Calculated properties

According to revTPSS, YMg2Pt (Cmcm) has a heat of formation of -0.6 eV per atom.

At the PBEsol+DMFT at 600 K with U = 13 eV, paramagnetic level, KNi2O4 (P21/m) (u: 13.0, double counting: following, kelvin: 600) shows a DMFT bandgap Eg in the PM phase of 0.0 eV, a DMFT mass renormalization of 3.40, a Sommerfeld coefficient γ per formula unit from DMFT of 39.7 mJ/(mol K²), a largest long-lived local moment along one axis in paramagnetic DMFT of 1.00 μB and a largest equal-time local moment along one axis in DMFT of 1.43 μB.

At the r2SCAN+U level, Fe2Ti2O7 (C2/c) shows a calculated minimum direct band gap of 2.37 eV.

According to r2SCAN+rVV10, Ti₂Se₅ (P3̄m1, no. 164) has a heat of formation of -1.1 eV per atom.

According to r2SCAN+rVV10, BeSi₂Sb₂ (F222, no. 22) has an average volume per atom of 23 Å³ per atom.

At the r2SCAN level, K₂PdH₄ (I4/mmm, no. 139) shows a decomposition energy per H₂ released of 0.93 eV per molecule and a mass of H₂ liberated in step 1 per unit mass of starting material of 1.07 %.

According to r2SCAN, In₄B (P4/mmm, no. 123) has an average volume per atom of 23 Å³ per atom.

At the r2SCAN level, TaNb7Mn16Sn8 (Pmm2) shows a calculated band gap of 0.0 eV.